Calculated properties

With HSE06 + SOC, we obtain for n-type conduction in CdCN3H6Br3 (C2/c) a highest power factor over relaxation time (300 K) of 2.8 ×10¹⁰ W/(m K² s), a highest power factor over relaxation time (600 K) of 7.4 ×10¹⁰ W/(m K² s) and a highest power factor over relaxation time (900 K) of 13 ×10¹⁰ W/(m K² s).

With HSE06 + SOC, we obtain for n-type conduction in In3AgAs2S2 (P-4m2) a Seebeck coefficient at 300 K (doping 1e+18 per cm³) of -177 μV/K and a Seebeck coefficient at 300 K (doping 1e+19 per cm³) of -57 μV/K.

Calculations on AuRhS2 (R-3m) with HSE06 + SOC yield a undoped Seebeck coefficient (900 K) of -459 μV/K.

With r²SCAN + SOC, we obtain for Ag2SiTe2Se (Cmc21) (remark: The undoped crystal's own electrons and holes change the coefficient by 10 μV/K or more up to 10¹⁸ per cm³ at 600 K and up to 10¹⁹ at 900 K, and the second set's often at heavier doping and lower temperature too. Those values hang on the gap, and on giving electrons and holes the same relaxation time. r2SCAN usually makes a gap too narrow. HSE06 gives these bands a gap of 1.03 eV) a undoped conductivity over relaxation time (600 K) of 0.0088 ×10¹⁸ per Ω m s and a undoped conductivity over relaxation time (900 K) of 0.11 ×10¹⁸ per Ω m s.

With HSE06 + SOC, we obtain for holes in lanthanum yttrium oxide (LaYO3) (Imma) a highest power factor over relaxation time (with a coefficient of at least 100 microvolt per K, 300 K) of 5.9 ×10¹⁰ W/(m K² s).

With r2SCAN meta-GGA, we obtain for beryllium tin nitride (BeSnN2) (Pna21) a largest longitudinal e of 0.93 C/m², a largest longitudinal d of 3.6 pC/N, a largest shear d of 4.7 pC/N, a size of hydrostatic d of 0.2 pC/N, a largest longitudinal g of 31.0 mV m/N and a largest thickness coupling k2 of 2.2 %.

Calculations on monoclinic CoBa2Si2O7 (for T = 300 K) with r²SCAN+U yield a frequency below which heat is carried in 100 nm grains (50%) of 56 cm-1 and a frequency below which heat is carried in 100 nm grains (90%) of 213 cm-1.

With r²SCAN + SOC, we obtain for electrons in Sr3GeN3 (R-3) (remark: The undoped crystal's own electrons and holes change the coefficient by 10 μV/K or more up to 10¹⁹ per cm³ at 600 K and up to 10²⁰ at 900 K, and the second set's often at heavier doping and lower temperature too. Those values hang on the gap, and on giving electrons and holes the same relaxation time. r2SCAN usually makes a gap too narrow. HSE06 gives these bands a gap of 0.79 eV) a Seebeck coefficient at 300 K (doping 1e+18 per cm³) of -494 μV/K, a Seebeck coefficient at 300 K (doping 1e+19 per cm³) of -299 μV/K, a Seebeck coefficient at 300 K (doping 1e+20 per cm³) of -122 μV/K and a Seebeck coefficient at 300 K (doping 1e+21 per cm³) of -27 μV/K.